Computed values

## cubic perovskite BaNbO3, (100) facet
r2SCAN meta-GGA results
remark: on the BaO side of (100), next to Ba and O
r2SCAN TS energy for H2 dissociation relative to the gas-phase molecule and clean surface: 0.23 eV
r2SCAN dissociative adsorption energy of H2 (adjacent fragments): 0.22 eV

## Ni4Zn3Si (Im-3m, #229), (110) facet
r2SCAN meta-GGA results
remark: on the Ni2ZnSi side of (110), next to Ni, at a higher saddle than the lowest, with the bond at 1.25 Å
r2SCAN TS energy for H2 dissociation relative to the gas-phase molecule and clean surface: -0.01 eV

## FeSiB (Cmcm), (131) surface
r2SCAN meta-GGA results
remark: on (131), next to Fe
r2SCAN TS energy for H2 dissociation relative to the gas-phase molecule and clean surface: 0.13 eV

## Nb5GaSi2 (I4/mcm), (213) surface
r2SCAN meta-GGA results
remark: on (213), next to Nb, at a higher saddle than the lowest, with the bond at 0.84 Å
r2SCAN TS energy for H2 dissociation relative to the gas-phase molecule and clean surface: -0.49 eV